Calculated properties

At the r²SCAN+rVV10 level, the reaction Ru(tmm)(CO)3 → Ru(tmm)(CO)2* + CO (Ru(tmm)(CO)3 = tricarbonyl(trimethylenemethane)ruthenium) at a full inhibitor layer of (dimethylamino)trimethylsilane (bound by SiMe3(NMe2) + H* → SiC3H9* + C2H7N; 3.3 per nm²) on Si0.5Ge0.5(100) surface with each dimer's Si bearing OH and its Ge bearing H, on alternate sides of the dimer row (1.22 nm² surface unit cell) (remark: not checked against measurements; from a constrained structure, not a true saddle; one random arrangement of the alloy) shows a TS energy relative to separated reactants of 5.77 eV, a ΔE‡ (from the adsorbed state) of 6.25 eV and an inhibitor-induced shift in transition-state energy (inhibited minus uninhibited surface, each at its best site) of 4.71 eV.

According to optB88-vdW//r²SCAN+rVV10, the reaction Ru(EtCp)2 → C14H17Ru* + H* (by C-H scission; Ru(EtCp)2 = bis(ethylcyclopentadienyl)ruthenium) at a full inhibitor layer of acetone (bound by acetone → C3H5O* + ½ H2; 4.4 per nm²), less one molecule per cell, on clean Ru(0001) surface (1.57 nm² surface unit cell) (remark: not checked against measurements; an unconfirmed saddle; the inhibitors move aside, over an unknown barrier) has a TS energy relative to separated reactants of -0.30 eV, a ΔE‡ (from the adsorbed state) of 1.07 eV and an inhibitor-induced shift in transition-state energy (inhibited minus uninhibited surface, each at its best site) of 1.37 eV.

At the optB88-vdW//r²SCAN+rVV10 level, the reaction O-H* + MoO2Cl2 → O-MoO2Cl* + HCl at a full inhibitor layer of aniline (bound by aniline + OH* → C6H6N* + H2O; 3.6 per nm²), less one molecule per cell, on wurtzite-type CoO(0001) surface with a bridging OH coverage of 5.7 nm⁻² (model of the native oxide of Co) (1.40 nm² surface unit cell) (remark: not checked against measurements; the reference layer relaxed to a lower form; this method nearly closes the oxide's gap) shows a TS energy relative to separated reactants of -1.00 eV, a ΔE‡ (from the adsorbed state) of 1.19 eV, an inhibitor-induced shift in transition-state energy (inhibited minus uninhibited surface, each at its best site) of 0.43 eV, an E(adsorbed products) − E(separated reactants) of -1.24 eV and a ΔE_r for non-interacting reactants going to non-interacting products of -0.70 eV.

According to rev-vdW-DF2//r²SCAN+rVV10, the reaction O-[C3H9Si]* + Si(OH)(OtBu)3 → O-Si(OtBu)3* + [C3H9Si]OH (Si(OH)(OtBu)3 = tris(tert-butoxy)(hydroxy)silane) at a full inhibitor layer of (dimethylamino)trimethylsilane (bound by SiMe3(NMe2) + H* → SiC3H9* + C2H7N; 0.7 per nm²) on methylated amorphous SiO2 with 2.8 Si-CH3/nm² and 1.4 OH/nm² (model of SiOCH) (1.45 nm² surface unit cell) (remark: not checked against measurements; a higher saddle may lie on the way; from a constrained structure, not a true saddle; one patch of a glass that a learned potential made; the slab may have a lower form) has a TS energy relative to separated reactants of 2.49 eV and a ΔE‡ (from the adsorbed state) of 3.37 eV.